DFT results

Cu2In3Bi2 (space group C2/m) by r2SCAN -> ⟨d⟩ from the Bi site to its 10 NNs 3.296 Å